{"formula": "Y2GeCl2", "case": "Br atom occupying a Cl lattice site in a sheet, on 1 of 14 sublattice sites", "xc": "rev-vdW-DF2", "remark": "doubtful: it includes the strain energy of another functional's geometry", "substitution energy [eV]": 0.35}
{"formula": "Ti2Ag", "sg": "I4/mmm", "case": "Si atom occupying a Ti lattice site, on 1 of 18 sublattice sites", "xc": "PET-OMat-S (machine-learned potential)", "substitution energy [eV]": -0.53}
{"formula": "NbTi5Si6", "sg": "Immm", "case": "As substituting for Si (site 1 of 3), 1 in 12", "xc": "r²SCAN+SOC", "remark": "doubtful: it includes the strain energy of another functional's geometry", "substitution energy [eV]": 0.00}
{"formula": "scheelite-type CaMoO4", "sg": "I4_1/a", "case": "Rh atom occupying a Ca lattice site, on 1 of 8 sublattice sites", "xc": "r²SCAN+rVV10", "substitution energy [eV]": 8.38}
{"formula": "Mg3NiO4", "sg": "Pm-3m", "case": "Fe atom occupying a Ni lattice site, on 1 of 8 sublattice sites", "xc": "DFT-HSE06", "remark": "doubtful: it includes the strain energy of another functional's geometry", "substitution energy [eV]": 0.11}
{"formula": "delta-WN", "sg": "P-6m2", "case": "Bi substituting for W, 1 in 18", "xc": "optB88-vdW", "remark": "doubtful: it includes the strain energy of another functional's geometry", "substitution energy [eV]": 3.47}
{"formula": "trirutile MgBi2O6", "case": "Nb atom occupying a Bi lattice site, on 1 of 8 sublattice sites", "xc": "DFT-PBEsol", "substitution energy [eV]": -6.21}
{"formula": "MgCuMn3O8", "sg": "C2/m", "case": "Bi substituting for Mn (site 1 of 2), 1 in 6", "xc": "DFT-r2SCAN", "remark": "doubtful: it includes the strain energy of another functional's geometry", "substitution energy [eV]": 1.49}
{"formula": "palmierite-type Ba3Nb2O8", "sg": "R-3m", "case": "As atom occupying a Nb lattice site, on 1 of 4 sublattice sites", "xc": "DFT-r2SCAN", "remark": "doubtful: it includes the strain energy of another functional's geometry", "substitution energy [eV]": 4.41}
{"formula": "TaPd6Bi", "sg": "P4/mmm", "case": "Cd substituting for Pd (next to 8 Pd and 4 Ta), 1 in 24", "xc": "DFT-HSE06", "substitution energy [eV]": 1.31}
{"formula": "thortveitite-type In2Ge2O7", "case": "Pt atom occupying an In lattice site, on 1 of 6 sublattice sites", "xc": "mBEEF", "remark": "doubtful: it includes the strain energy of another functional's geometry", "substitution energy [eV]": 5.07}
{"formula": "skippenite (Bi2Se2Te)", "sg": "R-3m", "case": "Ru atom occupying a Bi lattice site, on 1 of 14 sublattice sites", "xc": "DFT-r2SCAN", "remark": "doubtful: it includes the strain energy of another functional's geometry", "substitution energy [eV]": 1.38}
{"formula": "Sr2Pt3AuGa4", "sg": "C222", "case": "Ge atom occupying a Ga lattice site (site 1 of 3), on 1 of 12 sublattice sites", "xc": "r²SCAN+SOC", "substitution energy [eV]": 0.21}
{"formula": "TiPtSTe3", "sg": "P3m1", "case": "P atom occupying a S lattice site, on 1 of 4 sublattice sites", "xc": "MS-B86bl", "remark": "doubtful: it includes the strain energy of another functional's geometry", "substitution energy [eV]": 1.02}
{"formula": "In2GaAlAs4", "sg": "P3m1", "case": "Mg atom occupying an In lattice site (site 1 of 2), on 1 of 8 sublattice sites", "xc": "DFT-HSE06", "substitution energy [eV]": 0.21}
{"formula": "Ga6PSb5", "sg": "Pmm2", "case": "Cd atom occupying a Ga lattice site (site 3 of 4), on 1 of 24 sublattice sites", "xc": "DFT-r2SCAN", "remark": "doubtful", "substitution energy [eV]": 0.69}
{"formula": "pyrite-type RuO2", "case": "S atom occupying an O lattice site, on 1 of 32 sublattice sites", "xc": "DFT-HSE06", "remark": "doubtful: it includes the strain energy of another functional's geometry", "substitution energy [eV]": 2.16}
{"formula": "Ga5AlP2Sb4", "sg": "P3m1", "case": "Cd atom occupying an Al lattice site, on 1 of 4 sublattice sites", "xc": "r²SCAN+rVV10", "remark": "doubtful: it includes the strain energy of another functional's geometry", "substitution energy [eV]": 0.83}
{"formula": "NbRu2Al", "sg": "Fm-3m", "case": "Mo atom occupying a Nb lattice site, on 1 of 8 sublattice sites", "xc": "SevenNet-l3i5 (machine-learned potential)", "substitution energy [eV]": 0.71}
{"formula": "V2NAs", "sg": "P6_3/mmc", "case": "Sn atom occupying a vanadium lattice site, on 1 of 16 sublattice sites", "xc": "SG4", "substitution energy [eV]": 5.35}
{"formula": "LaPdGeN", "sg": "P4/nmm", "case": "O substituting for N, 1 in 8", "xc": "MACE-MPA-0 (machine-learned potential)", "substitution energy [eV]": -2.67}
{"formula": "Hf2ZnSi", "sg": "P-1", "case": "Ni atom occupying a Si lattice site, on 1 of 8 sublattice sites", "xc": "DFT-r2SCAN", "substitution energy [eV]": 1.68}
{"formula": "Sn3Pt2S10", "sg": "C2/m", "case": "Cl atom occupying a S lattice site (site 1 of 5), on 1 of 30 sublattice sites", "xc": "DFT (LDA)", "remark": "doubtful: it includes the strain energy of another functional's geometry", "substitution energy [eV]": -0.14}
{"formula": "Zn2SiO4", "sg": "I-42d", "case": "Ru substituting for Zn, 1 in 16", "xc": "DFT-r2SCAN", "substitution energy [eV]": 4.74}
{"formula": "hexagonal YSi2", "case": "Sc atom occupying an Y lattice site, on 1 of 8 sublattice sites", "xc": "SCAN", "remark": "doubtful: it includes the strain energy of another functional's geometry", "substitution energy [eV]": 0.66}
{"formula": "TaNbGe", "sg": "Pnma", "case": "As atom occupying a Ge lattice site, on 1 of 8 sublattice sites", "xc": "DFT-PBEsol", "substitution energy [eV]": -0.13}
{"formula": "Y4ScSe4", "sg": "I4/m", "case": "Lu atom occupying an Y lattice site, on 1 of 16 sublattice sites", "xc": "DFT-r2SCAN", "substitution energy [eV]": 0.43}
{"formula": "ZrSe2", "sg": "P4/nmm", "case": "As substituting for Se (8-fold site), 1 in 16", "xc": "DFT-PBEsol", "remark": "doubtful: it relaxed to a cell whose proportions differ from the given one's by over 8%", "substitution energy [eV]": 0.61}
{"formula": "Si5C7", "sg": "Pmm2", "case": "P substituting for Si (site 4 of 5), 1 in 20", "xc": "DFT-HSE06", "remark": "doubtful: it includes the strain energy of another functional's geometry", "substitution energy [eV]": 1.40}
{"formula": "Y2IrNi", "sg": "Fm-3m", "case": "Ca substituting for Y, 1 in 16", "xc": "DFT-HSE06", "remark": "doubtful: it includes the strain energy of another functional's geometry", "substitution energy [eV]": 1.02}
{"formula": "Mn2B", "sg": "I4/mcm", "case": "C atom occupying a B lattice site, on 1 of 8 sublattice sites", "xc": "PET-MAD-S 1.6 (machine-learned potential)", "substitution energy [eV]": 1.74}
{"formula": "Pb3O4", "sg": "Pbam", "case": "Cu atom occupying a Pb lattice site (site 2 of 2), on 1 of 12 sublattice sites", "xc": "DFT-PBEsol", "substitution energy [eV]": 1.81}